- Sr<sub>3</sub>Li<sub>2</sub> (space group P4<sub>2</sub>/mnm), after r2SCAN structural relaxation: r²SCAN + SOC + Boltzmann transport with a constant relaxation time (remark: the same calculation in r2SCAN missed its lab check on Hall coefficients for a constant mean free path; the structure isn't fully relaxed; the mean Hall coefficient's sign depends on the scattering that is assumed) ordinary weak-field Hall coefficient at 295 K (negative if electron-like) (field along a) 4.47 ×10⁻¹⁰ m³/C, ordinary weak-field Hall coefficient at 295 K (negative if electron-like) (field along c) -11.6 ×10⁻¹⁰ m³/C, ordinary weak-field Hall coefficient at 295 K (negative if electron-like) (averaged over directions) -0.870 ×10⁻¹⁰ m³/C
- the reaction SiOCH(CH3)2* → CH3CH(CH3)O* + Si* on Si-terminated C49-TiSi2(021) (axes a < c < b): rev-vdW-DF2 O-Si distance in the transition state (breaking bond) 2.17 Å, magnitude of the transition state's imaginary frequency (rigid slab) 86 cm-1, net Bader charge on the adsorbate in the transition state -0.75 e, zero-point correction to the forward barrier -0.03 eV
- Ru(0001), with a quarter layer of O in hcp hollows (2×2), surface Ru atom (bonded to 9 Ru, and to O and C of the adsorbate; 1.2 Å below the adsorbate-free surface's top heavy atom; one of 3 alike) beside intact adsorbed W(CO)6, coverage 0.99 per nm²: PBEsol ΔSCF on r²SCAN+rVV10 geometries (remark: its lab check passed, but had no case like this; at best metastable, as a reacted form is lower) core-level Ru 3d5/2 binding energy (from the Fermi level, calibrated to one measured line) 279.88 eV, core-level Ru 3d5/2 binding-energy shift (relative to the substrate's own line) -0.12 eV
- rutile germanium dioxide, C substituting for O (C<sub>O</sub>), charge q = 0, n<sub>def</sub> = 1×10²⁰ cm⁻³: r²SCAN + T-matrix and Boltzmann transport (remark: this method missed its lab check; the change in the bonds probably reaches beyond the atoms calculated) mean phonon-defect scattering rate from the mass change alone (1.5 THz) 0.00045 ns⁻¹, mean phonon-defect scattering rate from the mass change alone (2 THz) 0.0014 ns⁻¹, mean phonon-defect scattering rate from the mass change alone (3 THz) 0.0062 ns⁻¹, mean phonon-defect scattering rate from the mass change alone (4 THz) 0.017 ns⁻¹, mean phonon-defect scattering rate from the mass change alone (6 THz) 0.12 ns⁻¹, mean phonon-defect scattering rate from the mass change alone (8 THz) 0.78 ns⁻¹
- TiN(111) covered by 2/3 ML O + 1/3 ML OH, both on the N sites that continue the bulk lattice, C atom (in CH3O3S, which has no bond to the surface; bonded to 3 H and S) of reacted MeSO3H (split into CH3O3S (with no bond to the surface) and H (on O)), adsorption density 1.08 nm⁻²: r²SCAN ΔSCF on r²SCAN+rVV10 geometries (remark: not checked against measurements; an idealized termination; other products may be lower) initial-state part of the C 1s shift (relative to C bonded to 3 H and S in gaseous MeSO3H, after adding the adsorbate-free surface's work function) -1.24 eV
- a free-standing (111) film of 5 cation layers cut from cubic (Fm-3m) ZrO2, with 4 H2O taken up on each face per 45 Å² cell: r²SCAN on r²SCAN+rVV10 geometries (remark: the same calculation in r2SCAN+rVV10 missed its lab check; the film left that phase as it relaxed, and what it became depends on the search; the bare film was held to its symmetry) energy change from the bare film (per H2O taken up, negative if favorable) -1.172 eV
- zinc-blende GaAs (space group F-43m), Ti on Ga's site, net spin 0 μB at charge +1 and 1 μB at charge 0: HISS + one-dimensional multiphonon theory with HSE06 coupling (remark: other routes probably dominate; such values missed their lab check badly, and real capture can be far faster) direct multiphonon capture cross-section at 300 K (hole capture at charge 0) 8.3e-20 cm²
- CaSi (calcium monosilicide) (space group Cmcm), Si-rich by 0.2 at.%: r²SCAN + transition-state theory with r²SCAN vibrations (remark: this method missed its lab check on diffusion in compounds; a lower path may exist; uses lower magnetic states in which it wasn't relaxed) Arrhenius activation energy at 300 °C of the net-transport (not tracer) diffusivity of Si (along c) 0.85 eV, log10 of the net-transport (not tracer) diffusivity of Si in cm²/s at 100 °C (along c) -18.2, log10 of the net-transport (not tracer) diffusivity of Si in cm²/s at 300 °C (along c) -14.2, log10 of the net-transport (not tracer) diffusivity of Si in cm²/s at 400 °C (along c) -13.1, prefactor of the net-transport (not tracer) diffusivity of Si (along c) 2e-07 cm²/s, activation volume of the net-transport (not tracer) diffusivity of Si (along c) 0.96 atomic volumes
- Mo<sub>5</sub>Si<sub>3</sub> (pentamolybdenum trisilicide) (space group I4/mcm), off-center C_Mo, the 16k Mo site: RPBE (remark: not checked against measurements) formation energy relative to that of C's most stable site (extreme Mo-rich limit, where a native defect costs no energy) 2.34 eV, formation energy relative to that of C's most stable site (extreme Si-rich limit, where a native defect costs no energy) 0.68 eV, formation energy relative to that of C's most stable site (chemical potentials midway between their two extremes) 1.15 eV
- amorphous SiO<sub>2</sub> surface bearing 4.1 OH groups per nm², reaction O-H* + Hf(NMe2)4 → O-Hf(NMe2)3* + HNMe2 (Hf(NMe2)4 = tetrakis(dimethylamido)hafnium) at a full inhibitor layer of 1,3-diisopropylimidazol-2-ylidene (bound by IiPr + H* → C9H17N2*; 0.7 per nm²), 1.45 nm² periodic slab, gas held at 10 Pa: transition-state theory on HSE06-D3(BJ)//r²SCAN+rVV10 (remark: not checked against measurements; one patch of a glass that a learned potential made; the slab has a lower form; with estimated vibrations) Arrhenius activation energy of desorption of the gaseous product (250 °C) 0.40 eV, log10 of the rate constant of desorption of the gaseous product in s⁻¹ (250 °C) 13.0
- sp²-bonded a-BN, one HCl molecule, lowest-energy interstitial site of one cell, centre 2.63 Å from the nearest pristine host atom, shortest contact with the host H···N 1.47 Å: r²SCAN on r²SCAN+rVV10 geometries (remark: not checked against measurements; the glass is a bond-switching model; for the intact gas, which may also react with the glass) solution energy (from the free gas, negative if bound) 0.20 eV
- H-loss channel forming SiFBr<sub>2</sub>⁻ in DEA to gaseous SiHFBr<sub>2</sub>: PBE0-D3(BJ)//ωB97X-D3(BJ) (remark: not checked against measurements) thermochemical threshold energy at 0 K 0.82 eV
- reaction Ir(CH2CHCCH2)(Cp)* → Ir(Cp)* + CH2CHCCH2* on Ir(211): r²SCAN+rVV10//rev-vdW-DF2 (remark: this method puts whole depositions too far uphill) reaction energy (each species adsorbed separately) -0.38 eV
- gas-phase dissociative ionization e⁻ + YCl2(SMe) → YCl(SMe) + Cl⁺ + 2 e⁻: PBE0-D3(BJ)//ωB97X-D3(BJ) (remark: not checked against measurements) thermochemical threshold energy at 0 K 18.27 eV
- intermediate formed when MoOCl<sub>4</sub> undergoes gas-phase ligand exchange with AlH<sub>3</sub> to yield MoH(O)Cl<sub>3</sub> and AlH<sub>2</sub>Cl, total spin 0, having both the existing and the new bonds: ωB97X-V Mo-Al distance (additional bond between the two reactants) 3.18 Å, Mo-Al Mayer bond order (additional bond between the two reactants) 0.20, total Hirshfeld charge on the first reactant's atoms -0.03 e
- α-Al2O3 (space group R-3c), interstitial H next to interstitial H, charge -1, spin 1/2, about C1 symmetry, nucleus: O with 4 Al at 1.88 to 1.98 Å and 1 H at 2.01 Å, 2.01 Å from the atom with the most spin: PBEsol on HSE06 geometries (remark: this charge is never the stable one) isotropic ¹⁷O hyperfine coupling a -38.1 MHz, axial ¹⁷O hyperfine coupling b (A∥ = a + 2b) -10.0 MHz, quadrupole coupling eQVzz/h of ¹⁷O 2.14 MHz, net spin on the atom (in its Voronoi cell) 0.058 electrons
- the gas-phase dissociative electron attachment e⁻ + SiHMeCl → SiHCl + CH3⁻: CCSD(T)//ωB97X-D3(BJ) (remark: not checked against measurements) thermochemical threshold energy at 0 K 2.36 eV
- gas-phase reaction Nb(iBu)Cl4 → NbCl4 + iBu: PBE0-D3(BJ) (remark: not checked against measurements) bond dissociation enthalpy at 298 K 152.4 kJ/mol, reaction entropy at 298 K and 1 bar 206 J/(mol K)
- wurtzite Al0.67Sc0.33N with Zn on 18.8% of the cation sites and compensating vacancies on 6.25% of the N sites, stress-free, one quasi-random Al23Sc16Zn9N45 cell, single domain: HSE06 hybrid DFT (remark: the same calculation in r2SCAN+rVV10 missed its lab check) piezoelectric constant d33 27.8 pm/V, piezoelectric constant d31 -9.5 pm/V, piezoelectric constant d15 -1.8 pm/V, piezoelectric constant d33,f of a clamped film (along c) 14.60 pm/V
- GaAs (F-43m) with Se on 6.25% of the As sites (1.4×10²¹ cm⁻³), periodic array of neutral dopants, at the undoped r2SCAN lattice, no spin-orbit coupling: LAK on r²SCAN geometries (remark: not checked against measurements; the sampled k-points may miss some valleys) Fermi level above the conduction band edge (undoped host with as many electrons in jellium) 0.697 eV
- surface dissociation step SiHI* + * → SiI* + H* on Ni/Si-terminated NiSi(111): optB88-vdW//rev-vdW-DF2 (remark: not checked against measurements) reaction energy (each species adsorbed separately) -0.74 eV
- layer of fluorine atoms adsorbed on the silicon-terminated (021) face of ZrSi<sub>2</sub> (indexed with c < a < b), cell cross-section 0.92 nm^2: RPBE//rev-vdW-DF2 (remark: not checked against measurements) mean formation energy per adsorbate (1.1 per nm², against F2(g)) -3.87 eV
- Si(100)-2×1 slab with one NH<sub>2</sub> on every dimer atom on one side of the row and one H on every dimer atom on the other, reaction N-H* + BCl3 → N-BCl2* + HCl (first ligand exchange), slab area 1.18 nm² per cell: r²SCAN+rVV10 length of the new B-N bond in the product 1.39 Å
- amorphous In-Zn-O with In:Zn = 1:3, O atom (bonded to 3 In and 1 Zn; 3.74 Å from the defect) at an O vacancy holding one H (charge +1; as H on metal; the missing O was bonded to 3 In and 1 Zn; nearest metals Zn at 2.0 Å, In at 2.1 Å, In at 2.2 Å, In at 2.7 Å and Zn at 2.8 Å): LAK on r²SCAN geometries (remark: such values missed their lab check; a learned potential made the glass) quadrupole coupling C_Q of ¹⁷O -1.48 MHz